Calculated properties

[DD-r²SCAN] alpha-Al2O3, defect pair of a germanium dopant on an aluminum site and a germanium dopant on an aluminum site (Ge_Al–Ge_Al), most stable configuration of each charge state (remark: the pair may not be bound; not checked against measurements): relaxation volume (charge state -2, electron reservoir at the VBM) = 24.4 Å3, relaxation volume at charge -2, Fermi level at the bottom of the conduction band = 8.3 Å3, gradient of formation energy against tensile biaxial strain, (001) plane, charge -2, p-type limit (EF at VBM) = -1046 meV/%, strain derivative of the defect formation energy for uniaxial stress along [100] (tensile strain positive), charge state -2, EF at the VBM, minimum over defect orientations = -397 meV/%, max. dE_f/dε over orientations (uniaxial stress ∥ [100], tensile ε > 0, q = -2, EF = E_VBM) = -354 meV/%